Calculated properties

Within r2SCAN, a substitutional La impurity at the In site in cubic indium(III) oxide (+2 charge state, on the C2 indium site) (remark: rough, as an atom is too loosely held to be harmonic) is found to have a stretching force constant between La and O (the 2 nearest O) of 6.7 eV/Å², a stretching force constant between La and O (the 3rd to 4th nearest O) of 5.6 eV/Å² and a stretching force constant between La and O (the 5th to 6th nearest O) of 6.6 eV/Å².